Computed values

Q: What does r²SCAN ΔSCF give for a F-for-O substitution (FO) in C-type Y2O3 (charge -1, atom: F with 4 Y at 2.30 to 2.40 Å and 5 O at 2.56 to 2.63 Å, part of the defect) (remark: such values missed their lab check, which had only other elements)?
A: The core-level F 1s binding-energy shift (relative to F on O's site at charge +1) is -1.91 eV, the initial-state part of the F 1s shift (relative to F on O's site at charge +1) is -1.72 eV and the final-state (screening) part of the F 1s shift (relative to F on O's site at charge +1) is -0.19 eV.

Q: What does r²SCAN+rVV10 give for a C atom (bonded to 4 F) of intact adsorbed CF4 on clean α-Al2O3(0001) surface (adsorbate coverage of 0.73 per nm²)?
A: The shortest bond length C-F is 1.30 Å, the longest bond length C-F is 1.40 Å and the height above the adsorbate-free surface's top heavy atom is 2.9 Å.

Q: What does r²SCAN ΔSCF give for a Ga atom (neighbours O at 1.77, 1.87, 1.89 and 1.89 Å; nearest metal Ga at 2.78 Å) in amorphous-phase InGaZnO4 (no defects, quench #8) (remark: not checked against measurements; a learned potential made the glass)?
A: The core-level Ga 2p binding-energy shift (relative to its element's mean in the defect-free film) is 0.27 eV.

Task: estimate the r²SCAN+rVV10//rev-vdW-DF2 result for adsorbed OH on the (0001) surface of cobalt (in-plane cell area 0.85 nm²) (remark: not checked against measurements; at best metastable in rev-vdW-DF2).
Answer: mean formation energy per adsorbate (11.8 per nm², against H2O(g) and H2(g)) -0.52 eV and mean formation energy per adsorbate (14.1 per nm², against H2O(g) and H2(g)) -0.43 eV

Task: estimate the RPBE//r²SCAN+rVV10 result for the reaction O-H* + O-Hf(C5H5)(NMe2)2* → (O)2Hf(C5H5)(NMe2)* + HNMe2 (later ligand exchange; following O-H* + HfCp(NMe2)3 → O-Hf(C5H5)(NMe2)2* + HNMe2; the grafted Hf is bonded to two O and one OH of the surface) on hydroxylated monoclinic ZrO2(001), with 7.5 bridging OH per nm² (1.07 nm² cell) (remark: not checked against measurements).
Answer: reaction energy (to the separated products) -0.54 eV, reaction energy (to the separated products, at the best site found) -1.31 eV, reaction energy (to the adsorbed products, before desorption) -0.12 eV and desorption energy of the gaseous product -0.42 eV

Task: estimate the RPBE//rev-vdW-DF2 result for the reaction HI* + O* → OH* + I* on Si-terminated MnP-type RhSi(011) (axes b < a < c) (remark: probably too high; no saddle, as the path falls straight to the products; the top lies below the separated reactants or products).
Answer: energy of the proposed path's top above the separately adsorbed reactants -0.31 eV

Q: What does r²SCAN+rVV10 give for the reaction Zr* + 4 F* + 2 Hacac(g) → Zr vacancy + ZrF2(acac)2(g) + 2 HF(g) at a top Zr atom (originally bonded to already come out onto the surface, 6.4 Å from its site, and has 6 F) on fluorinated monoclinic ZrO2(-111) surface at a F coverage of 18.0 nm⁻² (after surface restructuring, in a cell of 1.33 nm²) (remark: this method missed its lab check on which materials etch; the surface has many rebuilt forms, and lower ones may exist; the surface is metastable, as it has a lower form)?
A: The overall reaction energy per atom removed is 2.10 eV.

Q: What does r2SCAN give for interstitial H near the interface of nitrided SiO2 on 4H-SiC(11-20) (1.5 Å into the 4H-SiC from interface 2, bonded to 1 N at charge +1, bonded to 2 Si at charge -1) (remark: one site in one model; a metastable level in HSE06; its depth differs with its charge; the same calculation in HSE06 missed its lab check)?
A: The transition level above valence band of 4H-SiC (0/-1) is 1.81 eV.